Simulation summary

| Formula | Space group | System | Theory | Result |
|---|---|---|---|---|
| Sc3Pd2Al3Si | P31m | neutral Pd-on-Sc antisite, 54-atom cell | r²SCAN-L | electronic DOS in a window of about ±0.4 eV centered on the Fermi energy 0.448 states/eV per atom |
| HfFe₆Ga₆ | Immm | neutral Hf-on-Fe antisite defect (Hf_Fe) (site 2 of 2), 26-site supercell | DFT (r2SCAN) | electronic DOS in a window of about ±0.4 eV centered on the Fermi energy 0.426 states/eV per atom; spin polarisation of the electronic states near the Fermi level -5.14 %; total spin moment per cell 23.48 Bohr magnetons; highest spin moment of any atom 2.563 Bohr magnetons |